First-principles data

formula & space group & theory & reflectance at 450 nm [%] & reflectance at 550 nm [%] & reflectance at 633 nm [%] & reflectance at 650 nm [%] \\
\hline
La2PdAu4Ga3 & P-4m2 & r²SCAN & 48 & 55 & 56 & 58 \\
hexagonal YPd2Al & P6_3/mmc & r²SCAN & 36 & 51 & 71 & 72 \\